Computed values

When Ta3Cr2Ru (P4/mmm) is calculated with r2SCAN, the volume is 15 Å³ per atom.

When CaNbWO6 (Pc) is calculated with r2SCAN+U, the distance to the next valence band of its spin is 2.29 eV.

When Cl3 Cu3 Gd1 H6 O6 (P-3m1) is calculated with r2SCAN+U, the Curie Weiss temperature is -2.8 K.

When Cu1 Pd2 Y2 (Immm) is calculated with r2SCAN (remark: metallic, and in good metals electrons carry most of the heat), the bulk over shear modulus is 4.41, the longitudinal sound speed is 4.19 km/s, the transverse sound speed is 1.75 km/s, the mean sound speed is 1.98 km/s, the Debye temperature is 217 K and the minimum lattice thermal conductivity is 0.58 W/(m K).

When Ni9Ga2S2 (I-4m2) is calculated with r2SCAN, the nearest neighbours (Ni–S) is 2.20 Å, the nearest neighbours (Ni–Ni) is 2.48 Å and the nearest neighbours (Ni–Ga) is 2.50 Å.

When Al1 Bi1 Ni2 Ti2 (I-42d) is calculated with r2SCAN, the volume is 17 Å³ per atom.

We ran HSE06 on Li6NBr3 (Fm-3m) and found that its computed band gap is 3.4 eV.

When Sr2SnAs2 (P4/mbm) is calculated with r2SCAN+rVV10, the permittivity at 633 nm (ε1) is 3.7 and the permittivity at 633 nm (ε2) is 13.

We ran r2SCAN on hilgardite-3A (Ca₂B₅O₉Cl·H₂O) and found that its distance to the next valence band is 0.03 eV.

When tantalum tetraiodide (P-1) is calculated with r2SCAN+rVV10, the mean Bader charge (Ta) is 1.61 e and the mean Bader charge (I) is -0.40 e.

When Ca1 Mn3 O12 Sr3 Ti1 (Pma2) is calculated with r2SCAN+U, the formation energy is -2.7 eV per atom.

When BaIn2Ge2 (P-3m1) is calculated with HSE06, the computed band gap with spin-orbit coupling is 0.00 eV.

We ran r2SCAN on Ag8 Ba1 S5 (P2₁/m) and found that its nearest neighbours (Ag–S) is 2.43 Å and its nearest neighbours (Ba–S) is 3.16 Å.

When Ga2 Ni1 Pt1 (C2/m) is calculated with r2SCAN, the interband ε2 (0.5 eV) is 61, the interband ε2 (0.75 eV) is 42, the interband ε2 (1 eV) is 26, the interband ε2 (1.25 eV) is 20, the interband ε2 (1.5 eV) is 19 and the interband ε2 (2 eV) is 17.

We ran r2SCAN+U on PrMn2O5 (Pbam) and found that its Curie Weiss temperature without 4f moments is 28 K.

When Mg1 Pd4 (I4/m) is calculated with r2SCAN, the reflectance (450 nm) is 56 %, the reflectance (550 nm) is 60 %, the reflectance (633 nm) is 64 % and the reflectance (650 nm) is 64 %.